| Formula | Space group | Case | Functional | Result |
|---|---|---|---|---|
| orthorhombic LaInO3 | Pnma, #62 | (110) surface plane, terminated by O (out of LaO), with half a plane of O, La (out of LaO) and O beneath, from the bulk band edges | hybrid DFT (HSE06) | CBM depth below vacuum 2.49 eV |
| spinel Ni3O4 | - | (311) surface plane, terminated by 2 O (out of 3 O), with O beneath | DFT (r2SCAN) | workfunction 5.27 eV |